Crystal	Method	Remark	Height of the H atom above the sheet's outer atomic plane (charge 0) [Å]	Bader charge of the H atom (charge 0) [e]	Net spin moment (charge -1) [μB]	Distance from the H atom to its nearest neighbour, Se (charge -1) [Å]	Height of the H atom above the sheet's outer atomic plane (charge -1) [Å]	Bader charge of the H atom (charge -1) [e]
an adatom of H on free-standing monolayer 2H-MoSe2	HSE06 hybrid DFT	the same atoms are lower as another defect; such sites, shapes and spins missed their lab check	1.16	-0.07	0.0	1.58	1.17	-0.16